Simulation summary

Task: estimate the HSE result for Zn4NiCuGa2 (P4/mmm).
Answer: formation enthalpy 0.0 eV/atom

Q: What does MS2 give for MgCu2-type ZrZn2?
A: The average DOS within approximately ±0.2 eV of the Fermi level is 1.254 states/eV per atom.

Task: estimate the mTASK result for CH4N2S (P21/c).
Answer: calculated Eg 6.1 eV

Q: What does DFT-LDA give for CuIn2AsSe2 (#119)?
A: The elastic tensor component C44 is 33.47 GPa, the ν_VRH is 0.330, the speed of sound (longitudinal, polycrystalline) is 4.096 km s⁻¹, the speed of sound (shear waves, polycrystal) is 2.065 km s⁻¹ and the Debye temperature from elastic constants is 235.8 K.